Simulation summary

orthorhombic SnGe (Imm2), (010) plane strained biaxially by +2%, remaining dimensions unchanged
functional: r²SCAN
energy relative to the unstrained cell: 8.499 meV/atom
mean in-plane stress, positive in tension: 2.249 GPa

2H-ZnS, under biaxial strain of +1% in the (0001) plane
functional: SevenNet-0 (machine-learned potential)
energy relative to the unstrained cell: 1.716 meV/atom
mean in-plane stress, positive in tension: 1.337 GPa

rhombohedral SnTi2CdO6 (R3), +5.4% shear, axes [0001] and [11-20]
functional: PBEsol
energy relative to the unstrained cell: 3.520 meV/atom
shear stress: 1.646 GPa

monoclinic Ti3NbO8 (P2/m), +3% shear, axes [010] and [001]
functional: PET-OMAD-S (machine-learned potential)
energy relative to the unstrained cell: 3.158 meV/atom
shear stress: 3.187 GPa

trigonal Zr3CN2 (P-3m1), uniaxial strain ∥ [1-100]: +2.25%, transverse dimensions constant
functional: MACE-MPA-0 (machine-learned potential)
energy relative to the unstrained cell: 8.860 meV/atom
uniaxial stress, positive in tension: 9.759 GPa

monoclinic Ni4GeSi3 (Pm), under biaxial strain of -2.4% in the (001) plane
functional: PET-OMat-S (machine-learned potential)
energy relative to the unstrained cell: 10.83 meV/atom
mean in-plane stress, positive in tension: -5.930 GPa

MoWS4, atomically thin sheet, -2% in-plane biaxial strain
functional: PET-OMat-S (machine-learned potential)
energy relative to the unstrained cell: 11.78 meV/atom
mean in-plane stress, positive in tension: -3.393 N/m

orthorhombic Sn4Cu (Ccce), (001) plane strained biaxially by +2%, remaining dimensions unchanged
functional: CHGNet 0.3.0 (machine-learned potential)
energy relative to the unstrained cell: 4.461 meV/atom
mean in-plane stress, positive in tension: 1.360 GPa

cubic PdRb2F6 (Fm-3m), under biaxial strain of -1% in the (001) plane
functional: PBEsol
energy relative to the unstrained cell: 0.422 meV/atom
mean in-plane stress, positive in tension: -0.324 GPa

cubic IrMgSr2O6 (Fm-3m), under biaxial strain of -2.4% in the (001) plane
functional: PBE
remark: not the ground state; doubtful
energy relative to the unstrained cell: 12.30 meV/atom

rhombohedral Ga2InAlS6 (R3), +1.8% shear, axes [0001] and [1-100]
functional: PBEsol
energy relative to the unstrained cell: 0.439 meV/atom
shear stress: 0.420 GPa

Rb2SnF6 (P-3), +5.4% shear strain between [0001] and [1-100]
functional: LDA
energy relative to the unstrained cell: 2.923 meV/atom
shear stress: 1.036 GPa

orthorhombic Al2Sc3N5 (Immm), under biaxial strain of +0.5% in the (001) plane
functional: PET-OMat-S (machine-learned potential)
energy relative to the unstrained cell: 0.775 meV/atom
mean in-plane stress, positive in tension: 2.377 GPa

triclinic SnGeS3Se (P1), (001) plane strained biaxially by +3%, remaining dimensions unchanged
functional: rSCAN
energy relative to the unstrained cell: 4.546 meV/atom
mean in-plane stress, positive in tension: 0.862 GPa

Sb2SeTe2, sheet, -3% biaxial strain in its plane
functional: PET-OMat-S (machine-learned potential)
energy relative to the unstrained cell: 11.97 meV/atom
mean in-plane stress, positive in tension: -2.029 N/m

hexagonal NbTaC2 (P-6), under biaxial strain of -1% in the (10-10) plane
functional: PET-OMAD-S (machine-learned potential)
energy relative to the unstrained cell: 3.484 meV/atom
mean in-plane stress, positive in tension: -4.828 GPa